First-principles data

4H-silicon carbide (P6$_3$mc), Ta-on-Si substitution (TaSi), 4H polytype, charge -1, spin 1, on the quasi-cubic site of Si, about C3v symmetry, nucleus: Si with 4 C at 1.83 to 1.90 Å, 3.14 Å from the atom with the most spin, mean of 6 alike; PBEsol on HSE06 geometries (remark: the isotropic part lacks core polarization); ²⁹Si isotropic hyperfine coupling constant -28.1 MHz; ²⁹Si dipolar hyperfine coupling T (A∥ = a$_{iso}$ + 2T) -0.99 MHz
pre-reactive complex for the protonolysis reaction IrClF5 + HCl → IrCl2F4 + HF in the gas phase, quartet; PBE0-D3(BJ)//ωB97X-D3(BJ) (remark: not checked against measurements; strong spin-orbit coupling is left out); ΔH(298 K) relative to separated reactants 5.5 kJ mol⁻¹
amorphous indium gallium zinc oxide with an atomic ratio of In:Ga:Zn = 5:1:3, O atom (bonded to 1 In and 2 Ga; 2.80 Å from the defect) at interstitial H (charge +1; as a hydroxyl; nearest metals Ga at 2.3 Å, In at 2.5 Å, Ga at 2.8 Å, In at 2.9 Å and Zn at 3.0 Å); r2SCAN meta-GGA (remark: not checked against measurements; a learned potential made the glass; includes a lasting rearrangement of the glass; without the cell's charged background, about 0.2 eV higher per unit of positive charge; with the core hole its sign may differ); initial-state chemical shift of the O 1s binding energy from its mean in the defect-free film 0.14 eV; change in the atom's initial-state O 1s binding energy on introducing the defect 0.10 eV
second transition state in the aqueous cleavage of the Si-Si bond of SiH(OH)-SiH2 in the ring SiH(OH)(SiH2)5 (a cluster model of amorphous silicon) by OH⁻, 3 further explicit waters, etchant at 1 mol/L, associative path; at this point: Si-Si breaks; B3LYP-D4/C-PCM; interatomic distance r(Si-Si) for the bond to the departing group 3.068 angstrom; absolute value of the imaginary frequency 50 1/cm
In-Ga-O in the amorphous phase (In:Ga at. ratio 2:1), O atom (bonded to 3 In; 3.20 Å from the defect) at interstitial H (charge -1; as H on metal; nearest metals In at 1.8 Å, In at 2.0 Å, In at 3.0 Å, In at 3.4 Å and Ga at 3.5 Å); HSE06 on r2SCAN geometries (remark: such values missed their lab check; a learned potential made the glass; usually not the lowest form at this charge; includes a lasting rearrangement of the glass); ¹⁷O NMR quadrupolar coupling parameter C_Q 5.45 MHz
ferroelectric Pca2_1 ZrO$_2$(111) film sandwiched between Ru(0001) electrodes under short-circuit conditions, 6 cation planes thick, hcp Ru strained to fit the film, abrupt single-domain model, polarization counted from cubic fluorite, with 1/2 N added for each outermost cation at its top interface, polarized toward the top interface; r2SCAN+rVV10 (remark: not checked against measurements); polarization along the film normal for the mid-film structure at zero electric field, with respect to cubic fluorite 38.3 μC/cm2; electric displacement field at the center of the film 39.4 μC/cm2; out-of-plane strain at the film center relative to bulk with the same in-plane lattice parameters -0.2 %; mean cation–anion relative polar displacement along the plane normal in the bulk 0.17 angstrom
α-cristobalite SiO$_2$(101) slab bearing 4.9 single silanols (≡Si-OH) per square nanometer of surface, band of the O-H stretch of OH bonded to Hf (the 3rd highest in wavenumber of 3 such; one mode per cell) at the reacting site before the step Hf-O-H* + TiCl4 → Hf-O-TiCl3* + HCl (earlier: HfCl4 binds at O-H and loses Cl as HCl, then H2O replaces the grafted group's Cl with OH, releasing HCl (three times)), cell covering 1.6 square nanometres; r2SCAN+rVV10; mean bond distance of the stretching bonds 0.962 angstrom; longitudinal interatomic force constant (Cartesian IFC) of the bond 49.6 eV/Å²
In-Zn-O in the amorphous phase (In:Zn at. ratio 1:5), O atom (neighbours Zn at 1.97 Å (which has 4 O), Zn at 2.03 Å (5 O), In at 2.21 Å (6 O), In at 2.22 Å (6 O); 3.74 Å from the defect) at an O vacancy (charge +2; the missing O was bonded to 3 In; nearest metals In at 2.1 Å, In at 2.3 Å, In at 2.9 Å, Zn at 2.9 Å and Zn at 3.1 Å), 1 eV line broadening, absolute energy scale set by the measured peak of ZnO; LAK with a full core hole on r2SCAN geometries (remark: not checked against measurements; a learned potential made the glass; includes a lasting rearrangement of the glass); O K-edge absorption cross section at the 1st of 3 peaks 0.98 Mb; O K-edge XAS peak cross-section (peak 2 of 3) 0.94 Mb; oxygen K-edge X-ray absorption cross section at peak 3 of 3 0.81 Mb